Simulation summary

crystal  system  functional  remark  result
parallel-plate capacitor of wurtzite-type Al0.67Sc0.33N(0001) with both Al(111) plates grounded  8 cation planes thick, ordered alloy with zigzag chains of the rarer cation, fcc Al strained to fit the film, abrupt single-domain model, with 1/3 N removed for each outermost cation at its top interface, at the bottom electrode  r2SCAN+rVV10  this method missed its lab check; an electrode reconstructed; includes any change in the interface's bonding  change in the electron barrier on polarization switching (pointing away from the electrode minus toward it) -0.26 eV; change in the electron barrier on polarization switching (pointing away from the electrode minus toward it, scaled to a thick film) -0.26 eV; effective screening length -0.011 Å
shorted SrRuO3(001)/BaTiO3(001)/SrRuO3(001) MFM stack (tetragonal P4mm ferroelectric, SrO electrode termination)  17 cation planes thick, ending in TiO2, cubic perovskite SrRuO3 strained to fit the film, abrupt single-domain model, with Zr in place of all the outermost cations at its top interface, at the top electrode  TASK on r2SCAN+rVV10 geometries  the same calculation in r2SCAN+rVV10 missed its lab check; a band edge is near the Fermi level in r2SCAN+rVV10, so carriers may spill into the film; includes any change in the interface's bonding  change in the electron barrier on polarization switching (pointing away from the electrode minus toward it) 0.26 eV
short-circuited Pt(001)/PbTiO3(001)/Pt(001) capacitor with a tetragonal P4mm film  17 cation planes thick, ending in TiO2, at -3% biaxial strain, fcc Pt strained to fit the film, abrupt single-domain model  TASK on r2SCAN+rVV10 geometries  the same calculation in r2SCAN+rVV10 missed its lab check; includes any change in the interface's bonding  change in the electron barrier on polarization switching (pointing away from the electrode minus toward it) -0.12 eV
orthorhombic (Pca2_1) Hf0.5Zr0.5O2(001) ferroelectric capacitor with W(110) electrodes at zero bias  8 cation planes thick, ordered alloy, bcc W strained to fit the film, abrupt single-domain model, polarization counted from cubic fluorite, with Y in place of all the outermost cations and 1/2 O removed for each outermost cation at its top interface, at the bottom electrode  r2SCAN+rVV10  this method missed its lab check; includes any change in the interface's bonding  change in the electron barrier on polarization switching (pointing away from the electrode minus toward it) -0.54 eV; change in the electron barrier on polarization switching (pointing away from the electrode minus toward it, scaled to a thick film) -0.61 eV; effective screening length -0.049 Å
orthorhombic (Pca2_1) Hf0.5Zr0.5O2(001) ferroelectric capacitor with Mo(110) electrodes at zero bias  8 cation planes thick, ordered alloy, at +2% biaxial strain, bcc Mo strained to fit the film, abrupt single-domain model, polarization counted from cubic fluorite  PBEsol with a finer k-mesh on r2SCAN+rVV10 geometries  the same calculation in r2SCAN+rVV10 missed its lab check; includes any change in the interface's bonding  change in the electron barrier on polarization switching (pointing away from the electrode minus toward it) 0.08 eV
a shorted capacitor of wurtzite AlN (0001) between Al-ended NiAl(001) electrodes  8 cation planes thick, CsCl-type NiAl strained to fit the film, abrupt single-domain model  RPBE on r2SCAN+rVV10 geometries  the same calculation in r2SCAN+rVV10 missed its lab check; the electrode is strained by up to 6.0%; includes any change in the interface's bonding  change in the electron barrier on polarization switching (pointing away from the electrode minus toward it) -0.88 eV
a shorted capacitor of tetragonal (P4mm) PbTiO3 (001) between SrO-ended SrRuO3(001) electrodes  17 cation planes thick, ending in TiO2, cubic perovskite SrRuO3 strained to fit the film, abrupt single-domain model  r2SCAN+rVV10  this method missed its lab check; sensitive to spin; carriers spilled into the film in r2SCAN+rVV10, so barriers and fields reflect a pinned band edge, not the interface; includes any change in the interface's bonding  change in the electron barrier on polarization switching (pointing away from the electrode minus toward it) 1.48 eV; change in the electron barrier on polarization switching (pointing away from the electrode minus toward it, scaled to a thick film) 3.13 eV; effective screening length 0.151 Å
a shorted capacitor of wurtzite AlN (0001) between RuAl(110) electrodes  8 cation planes thick, CsCl-type RuAl strained to fit the film, abrupt single-domain model  TASK on r2SCAN+rVV10 geometries  the same calculation in r2SCAN+rVV10 missed its lab check; the electrode is strained by up to 6.2%; an electrode reconstructed; includes any change in the interface's bonding  change in the electron barrier on polarization switching (pointing away from the electrode minus toward it) -0.41 eV
orthorhombic (Pca2_1) Hf0.5Zr0.5O2(001) ferroelectric capacitor with Rh(110) electrodes at zero bias  8 cation planes thick, ordered alloy, fcc Rh strained to fit the film, abrupt single-domain model, polarization counted from cubic fluorite  PBEsol on r2SCAN+rVV10 geometries  the same calculation in r2SCAN+rVV10 missed its lab check; includes any change in the interface's bonding  change in the electron barrier on polarization switching (pointing away from the electrode minus toward it) -0.10 eV
shorted MIM capacitor with a wurtzite AlN(0001) layer and SrIrO3(001) electrodes (IrO2 termination)  8 cation planes thick, cubic perovskite SrIrO3 strained to fit the film, single domain  TASK on r2SCAN+rVV10 geometries  the same calculation in r2SCAN+rVV10 missed its lab check; an electrode reconstructed; an interface reacted; includes any change in the interface's bonding  change in the electron barrier on polarization switching (pointing away from the electrode minus toward it) 0.54 eV
orthorhombic (Pca2_1) Hf0.5Zr0.5O2(111) ferroelectric capacitor with Ru(0001) electrodes at zero bias  6 cation planes thick, ordered alloy, hcp Ru strained to fit the film, abrupt single-domain model, polarization counted from cubic fluorite, with 1/2 O added and 1/2 H added for each outermost cation at its top interface, at the top electrode  RPBE on r2SCAN+rVV10 geometries  the same calculation in r2SCAN+rVV10 missed its lab check; includes any change in the interface's bonding  change in the electron barrier on polarization switching (pointing away from the electrode minus toward it) -0.28 eV
a shorted capacitor of polar (Pca21) ZrO2 (001) between V-ended VN(111) electrodes  8 cation planes thick, rock-salt VN strained to fit the film, abrupt single-domain model, polarization counted from cubic fluorite  PBEsol on r2SCAN+rVV10 geometries  the same calculation in r2SCAN+rVV10 missed its lab check; the electrode is strained by up to 5.0%; includes any change in the interface's bonding  change in the electron barrier on polarization switching (pointing away from the electrode minus toward it) -0.20 eV
shorted metal-insulator-metal capacitor with NiSi2(110) electrodes and a wurtzite AlN(0001) dielectric  8 cation planes thick, fluorite-type NiSi2 strained to fit the film, abrupt single-domain model  RPBE on r2SCAN+rVV10 geometries  the same calculation in r2SCAN+rVV10 missed its lab check; an electrode reconstructed; includes any change in the interface's bonding  change in the electron barrier on polarization switching (pointing away from the electrode minus toward it) -0.62 eV
parallel-plate capacitor of wurtzite-type Al0.67Sc0.33N(0001) with both Pt(111) plates grounded  8 cation planes thick, ordered alloy with zigzag chains of the rarer cation, fcc Pt strained to fit the film, abrupt single-domain model  PBEsol on r2SCAN+rVV10 geometries  the same calculation in r2SCAN+rVV10 missed its lab check; includes any change in the interface's bonding  change in the electron barrier on polarization switching (pointing away from the electrode minus toward it) -0.33 eV
ferroelectric Pca2_1 HfO2(111) film sandwiched between N-terminated MoN(0001) electrodes under short-circuit conditions  6 cation planes thick, NiAs-type MoN strained to fit the film, abrupt single-domain model, polarization counted from cubic fluorite  LDA on r2SCAN+rVV10 geometries  the same calculation in r2SCAN+rVV10 missed its lab check; the electrode is strained by up to 5.9%; an electrode reconstructed; includes any change in the interface's bonding  change in the electron barrier on polarization switching (pointing away from the electrode minus toward it) 0.18 eV
hexagonal wurtzite Al0.67Sc0.33N(0001) slab between the Ru-terminated (001) surfaces of two RuAl electrodes shorted together  8 cation planes thick, ordered alloy with zigzag chains of the rarer cation, CsCl-type RuAl strained to fit the film, abrupt single-domain model  PBEsol on r2SCAN+rVV10 geometries  the same calculation in r2SCAN+rVV10 missed its lab check; the electrode is strained by up to 5.5%; includes any change in the interface's bonding  change in the electron barrier on polarization switching (pointing away from the electrode minus toward it) 0.56 eV
hexagonal wurtzite AlN(0001) slab between the C-terminated (111) surfaces of two TaC electrodes shorted together  8 cation planes thick, rock-salt TaC strained to fit the film, abrupt single-domain model  r2SCAN+rVV10  this method missed its lab check; includes any change in the interface's bonding  change in the electron barrier on polarization switching (pointing away from the electrode minus toward it) -1.68 eV; change in the electron barrier on polarization switching (pointing away from the electrode minus toward it, scaled to a thick film) -1.58 eV; effective screening length -0.052 Å
hexagonal wurtzite GaN(0001) slab between the N-terminated (111) surfaces of two HfN electrodes shorted together  8 cation planes thick, rock-salt HfN strained to fit the film, abrupt single-domain model  PBEsol on r2SCAN+rVV10 geometries  the same calculation in r2SCAN+rVV10 missed its lab check; an electrode reconstructed; sensitive to the k-mesh; a band edge is near the Fermi level in r2SCAN+rVV10, so carriers may spill into the film; includes any change in the interface's bonding  change in the electron barrier on polarization switching (pointing away from the electrode minus toward it) -0.30 eV
a shorted capacitor of wurtzite GaN (0001) between Rh(111) electrodes  8 cation planes thick, fcc Rh strained to fit the film, abrupt single-domain model  PBEsol with a finer k-mesh on r2SCAN+rVV10 geometries  the same calculation in r2SCAN+rVV10 missed its lab check; includes any change in the interface's bonding  change in the electron barrier on polarization switching (pointing away from the electrode minus toward it) -0.17 eV
ferroelectric Pca2_1 Hf0.5Zr0.5O2(001) film sandwiched between Ti-terminated TiN(111) electrodes under short-circuit conditions  8 cation planes thick, ordered alloy, at -1% biaxial strain, rock-salt TiN strained to fit the film, abrupt single-domain model, polarization counted from cubic fluorite  RPBE on r2SCAN+rVV10 geometries  the same calculation in r2SCAN+rVV10 missed its lab check; includes any change in the interface's bonding  change in the electron barrier on polarization switching (pointing away from the electrode minus toward it) 0.09 eV
a shorted capacitor of wurtzite AlN (0001) between WSi2(110) electrodes  8 cation planes thick, tetragonal WSi2 strained to fit the film, abrupt single-domain model  r2SCAN+rVV10  this method missed its lab check; an electrode reconstructed; includes any change in the interface's bonding  change in the electron barrier on polarization switching (pointing away from the electrode minus toward it) -0.32 eV; change in the electron barrier on polarization switching (pointing away from the electrode minus toward it, scaled to a thick film) -0.32 eV; effective screening length -0.010 Å
a shorted capacitor of wurtzite AlN (0001) between Pd(111) electrodes  8 cation planes thick, fcc Pd strained to fit the film, abrupt single-domain model  PBEsol on r2SCAN+rVV10 geometries  the same calculation in r2SCAN+rVV10 missed its lab check; includes any change in the interface's bonding  change in the electron barrier on polarization switching (pointing away from the electrode minus toward it) 0.36 eV